Formula & System & Functional & Remark & Result \\
\hline
amorphous In-Ga-Zn oxide (In:Ga:Zn = 1:1:2) & O atom (bonded to 1 In, 1 Ga and 1 Zn; 2.53 Å from the defect) at an O vacancy (charge 0; the missing O was bonded to 1 In, 1 Ga and 1 Zn; nearest metals Ga at 1.4 Å, In at 1.8 Å, Zn at 2.4 Å, Zn at 3.2 Å and Zn at 3.3 Å) & HSE06 on r2SCAN geometries & such values missed their lab check; a learned potential made the glass & ¹⁷O QCC (C_Q) 5.38 MHz \\
amorphous mixed oxide of indium, gallium and zinc in the atomic proportions 3:1:1 & O atom (bonded to 2 In, 1 Ga and 1 Zn; 3.55 Å from the defect) at an O vacancy holding one H (charge +1; as H on metal; the missing O was bonded to 3 In; nearest metals In at 2.1 Å, In at 2.1 Å, In at 2.1 Å, Ga at 3.5 Å and In at 3.8 Å) & HSE06 on r2SCAN geometries & such values missed their lab check; a learned potential made the glass & ¹⁷O QCC (C_Q) 2.86 MHz \\
amorphous Ga$_{2}$O$_{3}$ & O atom (bonded to 3 Ga at 1.88 to 2.11 Å), melt-quench model no. 3, without defects & HSE06 on r2SCAN geometries & such values missed their lab check; a learned potential made the glass & ¹⁷O QCC (C_Q) 3.17 MHz \\
amorphous In-Ga mixed oxide with a molar In-to-Ga ratio of 1:5 & O atom (bonded to 2 In and 2 Ga at 1.83 to 2.54 Å), melt-quench model no. 1, without defects & r2SCAN & such values missed their lab check; a learned potential made the glass & ¹⁷O QCC (C_Q) -3.22 MHz; asymmetry parameter η of the electric field gradient tensor 0.50 \\